Computed values

HSE06 on r²SCAN geometries predicts that a Zn atom (neighbours O at 1.91, 2.01, 2.07 and 2.08 Å; nearest metal Ga at 3.08 Å; 2.51 Å from the defect) at interstitial H (charge +1; as a hydroxyl; nearest metals Zn at 2.5 Å, Zn at 2.5 Å, In at 2.6 Å, In at 2.7 Å and In at 2.8 Å) in amorphous In-Ga-Zn oxide (In:Ga:Zn = 1:3:2) (remark: such values missed their lab check; a learned potential made the glass) has a C_Q (e²qQ/h) of ⁶⁷Zn of -17.9 MHz and an electric-field-gradient (EFG) asymmetry η of 0.72.